{"formula": "amorphous SiO2 with 4.1 OH per nm²", "case": "band of the antisymmetric Si-Cl stretch of Cl bonded to Si (3 modes per cell) at the reacting site after the step O-H* + Si2Cl6 → O-Si(SiCl3)Cl2* + HCl (SiCl3 = trichlorosilyl), 1.5 nm² cell", "xc": "GGA-PBEsol", "remark": "not checked against measurements; one small patch, and a learned potential made the glass; the product may have lower forms", "infrared intensity per cell for polarization perpendicular to the surface [km/mol]": 76}
{"formula": "Si(001)-(2×1) surface terminated with hydrogen except at the reaction site", "case": "band of the umbrella of SnH3 bonded to Ge (one mode per cell) at the reacting site after the step SnH4(g) → SnH3* + H* (at the two atoms of one dimer (bare Ge and bare Ge)), 2.4 nm² per periodic cell", "xc": "rev-vdW-DF2", "remark": "not checked against measurements; the product may have lower forms", "infrared intensity per cell for polarization perpendicular to the surface [km/mol]": 140}